With PBEsol ΔSCF on r2SCAN+rVV10 geometries, we obtain for a Si atom (in SiH2; bonded to 2 H, and to N and 2 Ta of the surface) of reacted trisilylamine (split into SiH2 (on N and Ta), 3 × H (on Ta) and H4NSi2 (on N and Ta)) on bare cubic TaN(100), distorted (coverage 0.65 per nm²) (remark: not checked against measurements; the thin slab distorts; the surface is metastable, as it has a lower form; the slab is probably too thin, so it may be 0.4 eV off; other products may be lower) a Si 2p3/2 XPS chemical shift vs. Si bonded to 3 H and N in the free SiH₃(NSi₂H₆) molecule, corrected by adding the work function of the surface without the adsorbate of -3.28 eV.

With RPBE ΔSCF on r2SCAN+rVV10 geometries, we obtain for a Si atom (bonded to 2 H and 2 I) of intact adsorbed SiH2I2 on bare Ir(111) (coverage 0.98 per nm²) (remark: not checked against measurements; at best metastable, as a reacted form is lower) a Si 2p3/2 CLS (reference: Si bonded to 2 H and 2 I in SiH₂I₂ gas, adsorbate-free surface WF added) of -1.61 eV.

Calculations on a Si atom (bonded to C and 3 Cl) of intact adsorbed SiMeCl3 on bare (110) face of RuAl (coverage 1.00 per nm²) with PBEsol ΔSCF on r2SCAN+rVV10 geometries (remark: not checked against measurements; at best metastable, as a reacted form is lower) yield a core-level Si 2p3/2 binding-energy shift (relative to Si bonded to C and 3 Cl in gaseous SiMeCl3, after adding the adsorbate-free surface's work function) of -1.49 eV.

With r2SCAN ΔSCF on r2SCAN+rVV10 geometries, we obtain for a Si atom (bonded to 3 H and C, and to 2 Cu of the surface) of intact adsorbed SiH3Me on clean (111) surface of copper (coverage 1.14 per nm²) (remark: not checked against measurements) a core-level Si 2p3/2 binding-energy shift (relative to Si bonded to 3 H and C in gaseous SiH3Me, after adding the adsorbate-free surface's work function) of -1.63 eV, an initial-state part of the Si 2p3/2 shift (relative to Si bonded to 3 H and C in gaseous SiH3Me, after adding the adsorbate-free surface's work function) of 1.68 eV and a final-state (screening) part of the Si 2p3/2 shift (relative to Si bonded to 3 H and C in gaseous SiH3Me, after adding the adsorbate-free surface's work function) of -3.31 eV.

Calculations on a Si atom (bonded to 3 C and N) of intact adsorbed SiMe3(NMe2) on bare CoSi2(111), ending in a Si-Co-Si trilayer (coverage 0.91 per nm²) with r2SCAN ΔSCF on r2SCAN+rVV10 geometries (remark: not checked against measurements; the hole is probably overscreened in this small cell) yield a core-level Si 2p3/2 binding-energy shift (relative to Si bonded to N and 3 C in gaseous SiMe3(NMe2), after adding the adsorbate-free surface's work function) of 0.64 eV and a final-state (screening) part of the Si 2p3/2 shift (relative to Si bonded to N and 3 C in gaseous SiMe3(NMe2), after adding the adsorbate-free surface's work function) of -1.62 eV.

Calculations on a Si atom (in ClH2Si; bonded to 2 H and Cl, and to N of the surface) of reacted SiH2Cl2 (split into ClH2Si (on Al and N) and Cl (on Al)) on bare (101̄0) face of AlN (coverage 1.08 per nm²) with HSE06 ΔSCF on r2SCAN+rVV10 geometries (remark: not checked against measurements; other products may be lower) yield a Si 2p3/2 CLS (reference: Si bonded to 2 H and 2 Cl in SiH₂Cl₂ gas) of -2.03 eV.

With HSE06 ΔSCF on r2SCAN+rVV10 geometries, we obtain for a Si atom (bonded to 4 F, and to O of the surface) of intact adsorbed SiF4 on amorphous Al₂O₃ surface at a coverage of 7.2 F atoms per nm² (coverage 0.90 per nm²) (remark: not checked against measurements; one small patch, and a learned potential made the glass; the surface is metastable, as it has a lower form; at best metastable, as a reacted form is lower; a bond of the surface opens) a silicon 2p3/2 core-electron binding energy shift (ΔCEBE) from Si bonded to 4 F in gaseous SiF₄ of -0.74 eV.

With r2SCAN ΔSCF on r2SCAN+rVV10 geometries, we obtain for a Si atom (in C7H18NSi, which has no bond to the surface; bonded to N and 3 C) of reacted trimethyl(pyrrolidino)silane (turned into C7H18NSi (with H from the slab, with no bond to the surface)) on TiN(111) with a mixed O/OH termination (O:OH = 2:1) filling all sites of the next N layer (coverage 1.08 per nm²) (remark: not checked against measurements; an idealized termination; other products may be lower; the hole is probably overscreened in this small cell; a charge-transfer final state, so the main line may lie higher) a core-level Si 2p3/2 binding-energy shift (relative to Si bonded to N and 3 C in gaseous SiMe3(NC4H8), after adding the adsorbate-free surface's work function) of 0.79 eV and a final-state (screening) part of the Si 2p3/2 shift (relative to Si bonded to N and 3 C in gaseous SiMe3(NC4H8), after adding the adsorbate-free surface's work function) of -1.23 eV.

With PBEsol ΔSCF on r2SCAN+rVV10 geometries, we obtain for a Si atom (bonded to 3 Ru of the surface) of reacted SiI4 (split into Si (on Ru) and 4 × I (on Ru)) on clean (0001) surface of ruthenium (coverage 0.99 per nm²) (remark: not checked against measurements; other products may be lower) a Si 2p3/2 BE shift from Si with 4 bonded I neighbors in SiI₄ vapor (WF of the adsorbate-free surface added) of -4.77 eV.

With r2SCAN ΔSCF on r2SCAN+rVV10 geometries, we obtain for a Si atom (in C4H12N2Si; bonded to H and 2 N, and to O of the surface) of the adsorbed product of the step O-SiH(NMe2)2* + H → O-SiH(NMe2)(NMeCH2)* + H2 (earlier: SiH(NMe2)3 binds at O-H and loses NMe2 as HNMe2) on α-cristobalite SiO₂(101) slab with single (Q3) silanols at a coverage of 4.9 nm⁻² (coverage 0.61 per nm²) (remark: not checked against measurements; the product may have lower forms) a core-level Si 2p3/2 binding-energy shift (relative to Si bonded to H and 3 N in gaseous SiH(NMe2)3) of 1.01 eV, an initial-state part of the Si 2p3/2 shift (relative to Si bonded to H and 3 N in gaseous SiH(NMe2)3) of 1.45 eV and a final-state (screening) part of the Si 2p3/2 shift (relative to Si bonded to H and 3 N in gaseous SiH(NMe2)3) of -0.44 eV.

Calculations on a Si atom (in Cl2Si; bonded to 2 Cl, and to N of the surface) of the adsorbed product of the step N-SiCl3* + H → N-SiCl2* + HCl (earlier: SiCl4 binds at N-H and loses Cl as HCl) on β-Si3N4(0001) with 6.0 NH2 and 6.0 NH per nm² (coverage 0.67 per nm²) with r2SCAN ΔSCF on r2SCAN+rVV10 geometries (remark: not checked against measurements; the product may have lower forms; less sure, as electrons probably drifted into a level that the hole pulls down) yield a silicon 2p3/2 core-electron binding energy shift (ΔCEBE) from Si bonded to 4 Cl in gaseous SiCl₄ of -3.88 eV and a Si 2p3/2 core-level shift minus its initial-state part, relative to Si bonded to 4 Cl in gas-phase SiCl₄ of -1.27 eV.

Calculations on a Si atom (bonded to 2 H and 2 N, and to Si of the surface) of intact adsorbed SiH2(NMe2)2 on clean (100) surface of silicon with p(2×2) ordering of buckled dimers (coverage 0.85 per nm²) with PBEsol ΔSCF on r2SCAN+rVV10 geometries (remark: not checked against measurements; partly dissociated, with a bond stretched by over 18%) yield a core-level Si 2p3/2 binding-energy shift (relative to Si bonded to 2 H and 2 N in gaseous SiH2(NMe2)2) of -0.78 eV.

With RPBE ΔSCF on r2SCAN+rVV10 geometries, we obtain for a Si atom (bonded to H and 3 Cl) of intact adsorbed SiHCl3 on clean C54 TiSi₂(001) surface (coverage 0.64 per nm²) (remark: not checked against measurements; the thin slab distorts; the surface is metastable, as it has a lower form; at best metastable, as a reacted form is lower) an E_B(Si 2p3/2) + φ(adsorbate-free surface) − E_B(Si 2p3/2 of gaseous SiHCl₃, site bonded to H and 3 Cl) of -2.69 eV.

With HSE06 ΔSCF on r2SCAN+rVV10 geometries, we obtain for a Si atom (bonded to 4 O, and to O of the surface) of intact adsorbed Si(OEt)4 on am-HfO₂ with a surface OH concentration of 6.7 per nm² (coverage 0.84 per nm²) (remark: not checked against measurements; one small patch, and a learned potential made the glass; a bond of the surface opens) a core-level Si 2p3/2 binding-energy shift (relative to Si bonded to 4 O in gaseous Si(OEt)4) of 0.13 eV.

Calculations on a Si atom (bonded to O and 3 C) of intact adsorbed SiMe3(OMe) on bare (110) face of NiAl (coverage 1.08 per nm²) with PBEsol ΔSCF on r2SCAN+rVV10 geometries (remark: not checked against measurements; the hole is probably overscreened in this small cell) yield a core-level Si 2p3/2 binding-energy shift (relative to Si bonded to O and 3 C in gaseous SiMe3(OMe), after adding the adsorbate-free surface's work function) of 0.19 eV.

With PBEsol ΔSCF on r2SCAN+rVV10 geometries, we obtain for a Si atom (in SiH; bonded to H, and to 3 Co of the surface) of reacted SiH2I2 (split into SiH (on Co), H (on Co) and 2 × I (on Co)) on bare Co(0001) (coverage 1.19 per nm²) (remark: not checked against measurements; other products may be lower) a Si 2p3/2 CLS (reference: Si bonded to 2 H and 2 I in SiH₂I₂ gas, adsorbate-free surface WF added) of -3.72 eV.

With PBEsol ΔSCF on r2SCAN+rVV10 geometries, we obtain for a Si atom (bonded to H and 3 C) of intact adsorbed SiHMe3 on bare non-crystalline InGaZnO₄ (coverage 0.86 per nm²) (remark: not checked against measurements; one small patch, and a learned potential made the glass; at best metastable, as a reacted form is lower) a core-level Si 2p3/2 binding-energy shift (relative to Si bonded to H and 3 C in gaseous SiHMe3) of 0.53 eV.

With RPBE ΔSCF on r2SCAN+rVV10 geometries, we obtain for a Si atom (in I2Si; bonded to 2 I, and to 2 Si of the surface) of reacted SiI4 (split into I2Si (on Ni and Si) and 2 × I (on Ni and Si)) on bare, unpassivated NiSi(010) (space group No. 62, Pnma setting, b shortest) (coverage 0.89 per nm²) (remark: not checked against measurements; the thin slab distorts; the surface is metastable, as it has a lower form; other products may be lower) a Si 2p3/2 BE shift from Si with 4 bonded I neighbors in SiI₄ vapor (WF of the adsorbate-free surface added) of -3.83 eV.

With PBEsol ΔSCF on r2SCAN+rVV10 geometries, we obtain for a Si atom (bonded to C and 3 Cl) of intact adsorbed Si(nPr)Cl3 on clean (110) surface of molybdenum (coverage 0.89 per nm²) (remark: not checked against measurements; at best metastable, as a reacted form is lower) a core-level Si 2p3/2 binding-energy shift (relative to Si bonded to C and 3 Cl in gaseous Si(nPr)Cl3, after adding the adsorbate-free surface's work function) of -1.37 eV.

Calculations on a Si atom (bonded to N and 3 C) of intact adsorbed SiMe3(NMe2) on bare (100) face of MgO (coverage 0.71 per nm²) with HSE06 ΔSCF on r2SCAN+rVV10 geometries (remark: not checked against measurements) yield a binding-energy shift ΔE_B of the Si 2p3/2 level from that of Si bound to N and 3 C in gaseous (CH3)3SiN(CH3)2 of -0.13 eV.

Calculations on a Si atom (in Cl3Si; bonded to 3 Cl, and to O of the surface) of reacted SiCl4 (split into Cl3Si (on O and Zr) and Cl (on Zr)) on bare monoclinic ZrO2(-111) (coverage 0.75 per nm²) with PBEsol ΔSCF on r2SCAN+rVV10 geometries (remark: not checked against measurements; other products may be lower) yield a silicon 2p3/2 core-electron binding energy shift (ΔCEBE) from Si bonded to 4 Cl in gaseous SiCl₄ of -1.43 eV.

Calculations on a Si atom (in C3H9Si; bonded to 3 C, and to S of the surface) of the adsorbed product of the step S-H* + SiMe3(NMe2) → S-SiMe3* + HNMe2 on zinc-blende ZnS(110), with one H2S for each top Zn, a third of them split into SH and H (coverage 0.82 per nm²) with HSE06 ΔSCF on r2SCAN+rVV10 geometries (remark: not checked against measurements; the surface is metastable, as it has a lower form; the product may have lower forms) yield a binding-energy shift ΔE_B of the Si 2p3/2 level from that of Si bound to N and 3 C in gaseous (CH3)3SiN(CH3)2 of 0.06 eV.

Calculations on a Si atom (in ISi; bonded to I, and to 3 Rh of the surface) of reacted SiI4 (split into ISi (on Rh) and 3 × I (on Rh)) on bare Rh(111) (coverage 1.01 per nm²) with RPBE ΔSCF on r2SCAN+rVV10 geometries (remark: not checked against measurements; other products may be lower) yield a Si 2p3/2 BE shift from Si with 4 bonded I neighbors in SiI₄ vapor (WF of the adsorbate-free surface added) of -4.11 eV.